formula; space group; system; method; result
RhPt2Bi4; C2/m; neutral Bi vacancy (5-fold site), 28-atom cell; hybrid DFT (HSE06); average DOS within approximately ±0.4 eV of the Fermi level 0.408 states/eV per atom
Hf3C2Si; P63/mmc; Ge substituting for Si, 25% Ge; HSE12s; average DOS within approximately ±0.4 eV of the Fermi level 0.230 states/eV per atom
hexagonal Cr1 Mo2 N4 W1; P-6m2; neutral missing W atom (v_W), 32-atom supercell; hybrid DFT (HSE06); average DOS within approximately ±0.4 eV of the Fermi level 0.367 states/eV per atom
tetragonal Ag5 Mg1 Sc4; P4/mmm; -; DFT-PBEsol; average DOS within approximately ±0.4 eV of the Fermi level 0.868 states/eV per atom
Pd2CuSn; Pmmm; -; DFT (LDA); average DOS within approximately ±0.4 eV of the Fermi level 0.465 states/eV per atom
tetragonal C1 N4 Ti5; I4/mmm; neutral missing N atom (v_N) (site 2 of 2), 50-atom supercell; DFT (r2SCAN); average DOS within approximately ±0.4 eV of the Fermi level 0.381 states/eV per atom
Nb8As3P5; Pmm2; -; vdW-DF3-opt2; average DOS within approximately ±0.4 eV of the Fermi level 0.295 states/eV per atom
monoclinic Si4 Ta1 W1; C2/m; neutral missing Si atom (v_Si) (next to 5 Si, 2 Ta and 3 W), 36-atom supercell; r2SCAN-L; average DOS within approximately ±0.4 eV of the Fermi level 0.322 states/eV per atom
Be17Ta2; R-3m; neutral Ta vacancy, 38-atom cell; DFT (r2SCAN); average DOS within approximately ±0.4 eV of the Fermi level 0.170 states/eV per atom
trigonal C1 Ge14 Sn1; P3m1; neutral C interstitial (C_i), 48-atom supercell; GFN1-xTB (tight binding); average DOS within approximately ±0.4 eV of the Fermi level 0.114 states/eV per atom
Ti5ZnSb2; I4/mcm; -; DFT-PBEsol; average DOS within approximately ±0.4 eV of the Fermi level 1.018 states/eV per atom
tetragonal Al1 Ca2 La1 N1; P4/mmm; neutral La-on-Ca antisite defect (La_Ca), 30-atom supercell; v2-sregTM; average DOS within approximately ±0.4 eV of the Fermi level 0.707 states/eV per atom
monoclinic Sn4 Sr1; C2/c; -; hybrid DFT (HSE06); average DOS within approximately ±0.4 eV of the Fermi level 0.413 states/eV per atom
hexagonal Ti; P6/mmm; -; r2SCAN+rVV10+SOC; average DOS within approximately ±0.4 eV of the Fermi level 1.016 states/eV per atom
triclinic Mo3 Se6 Ta1 Te2; P1; neutral missing Se atom (v_Se) (site 5 of 6), 24-atom supercell; SG4; average DOS within approximately ±0.4 eV of the Fermi level 0.185 states/eV per atom
MgLa2Ga2; P4/mbm; -; hybrid DFT (HSE06); average DOS within approximately ±0.4 eV of the Fermi level 0.874 states/eV per atom
monoclinic Al2 C6 Mo2 Nb1 Ta3; Pm; -; DFT (r2SCAN); "average DOS within approximately ±0.4 eV of the Fermi level 0.358 states/eV per atom; MoNb2AlC3–MoTa2AlC3 mixing energy (R3m endmembers as reference) -5.172 meV atom⁻¹"
Fe4Co2SnSi; P-4m2; Cu substituting for Fe (13-fold site), 1 in 16; DFT (r2SCAN); "average DOS within approximately ±0.4 eV of the Fermi level 0.570 states/eV per atom; spin polarization near EF -33.69 %; total spin moment per cell 46.05 μ_B; largest on-site spin moment 2.974 μ_B"
orthorhombic In1 Ru3 Sc2; Cmmm; -; vdW-DF-cx; average DOS within approximately ±0.4 eV of the Fermi level 0.959 states/eV per atom
rhombohedral Co2 Fe1 Ni1 Se6; R3; substitutional Zn impurity at the Co site (Zn_Co) (site 1 of 2), site fraction 1/6; DFT (r2SCAN); "average DOS within approximately ±0.4 eV of the Fermi level 0.483 states/eV per atom; spin polarization near EF 4.01 %; total spin moment per cell 6.85 μ_B; largest on-site spin moment 1.968 μ_B"
tetragonal Co1 Ir2 Ni1; P4/mmm; -; PBEsol+SOC; "average DOS within approximately ±0.4 eV of the Fermi level 1.511 states/eV per atom; largest on-site spin moment 1.096 μ_B; maximum absolute local orbital moment 0.111 μ_B"
rhombohedral Au1 Pd8 Sn6; R-3; neutral missing Pd atom (v_Pd) (8-fold site), 30-atom supercell; DFT-PBEsol; average DOS within approximately ±0.4 eV of the Fermi level 0.405 states/eV per atom
monoclinic Cu2 Hg1 Se1 Sn1 Te3; Cm; substitutional Br impurity at the Se site (Br_Se), site fraction 1/4; DFT-PBEsol; average DOS within approximately ±0.4 eV of the Fermi level 0.192 states/eV per atom
cubic Fe3 Ge1; Pm-3m; substitutional Ir impurity at the Fe site (Ir_Fe), site fraction 1/24; hybrid DFT (HSE06); "average DOS within approximately ±0.4 eV of the Fermi level 0.336 states/eV per atom; spin polarization near EF -25.91 %; largest on-site spin moment 3.094 μ_B"